First-principles data

We ran DFT-r2SCAN on CuSbSn (F-43m, cubic) and found that its longitudinal speed of sound in a polycrystal is 3.455 km/s, its transverse speed of sound in a polycrystal is 1.409 km/s and its elastic Debye temperature is 166.8 K.
We ran DFT-r2SCAN on Hf3SeS (Cmcm, orthorhombic) and found that its density is 10.35 g/cm³, its mean distance to the nearest neighbour is 2.649 Å, its lattice constant a is 4.951 Å, its lattice constant b is 16.91 Å, its lattice constant c is 4.956 Å and its mean distance from the Hf site to its first shell of neighbours is 2.864 Å.
We ran DFT (LDA) on ordered PbSnTe0.5S0.5Se (Pm, monoclinic) (remark: doubtful: it includes the strain energy of another functional's geometry) and found that its energy of mixing from PbSnSSe and PbSnTeSe in the P21/m structure is 24.76 meV/atom.
We ran r²SCAN+D3(BJ) on ordered Ge0.5Si0.5C (P-6m2, hexagonal) (at 4.5 GPa) and found that its change in volume is -10.66 %.
We ran DFT-PBEsol on CaVZnF6 (P312, trigonal) (+2.4% (0001) biaxial strain) and found that its volume is 13.2 Å³/atom.
When ordered VS0.5Se0.5Te (P3m1, trigonal) is calculated with rVV10, the lowest optical phonon at the zone centre (negative if imaginary) is 23.56 cm⁻¹.
We ran r²SCAN0 on CsCN (Pmmn) and found that its volume is 31.2 Å³/atom.
When Mg2ZnCd2O5 (Imm2) is calculated with DFT-r2SCAN, the energy of formation is -1.91 eV/atom.
When Ag2CuGeS4 (I-4, tetragonal) (at the lattice parameters of Ag2CuSiS4) is calculated with r²SCAN+SOC, the density of states within about 0.2 eV of the Fermi level is 0.693 states/eV per atom.
When Sn2Ge7Si3 (P3m1, trigonal) (sheared by +1.5% between the [1-100] and [11-20] axes) is calculated with SG4, the energy relative to the unstrained cell is 0.588 meV/atom and the shear stress is 0.524 GPa.
When Sc4As3S (Cmmm, orthorhombic) is calculated with DFT-r2SCAN (remark: without LO-TO splitting), the top optical phonon is 288 cm-1.
When ordered Cs0.5K0.5HCl2 (I422, tetragonal) is calculated with DFT-HSE06, the theoretical smallest direct gap is 6.529 eV.